DFT results

* ScZrSeS (R3m): r2SCAN D(E_F) 0.79 per eV per atom
* Sc4RhAgAu2 (R-3m, rhombohedral): r2SCAN density of states at the Fermi level with spin-orbit coupling 0.70 per eV per atom